Computed values

MnSi2 (space group Cmce) / r2SCAN / net spin moment 0.0 Bohr magnetons per atom
protactinium nickel carbide Pa2NiC2 (space group I4/mmm) / r2SCAN / incompressibility 170 GPa
ClHLi2O (space group Pnma) / r2SCAN / volume per atom 15 Å³/atom
scandium tantalum germanide ScTa6Ge (space group P-1) / r2SCAN / ΔE_f -0.2 eV atom⁻¹
lithium barium holmium oxide Li3BaHoO4 (space group Pnma) / r2SCAN / volume per atom 12 Å³/atom
chromium tungsten nitride CrWN2 (space group Amm2) / HSE06 / bulk modulus K at the HSE06 level 297 GPa / modulus of rigidity from HSE06 132 GPa / E (HSE06) 344 GPa
SnNbSe4 (space group P3m1) / r2SCAN+rVV10 / ΔE_f -0.7 eV atom⁻¹
spinel GeN4Si2 / r2SCAN / ΔE_f -0.8 eV atom⁻¹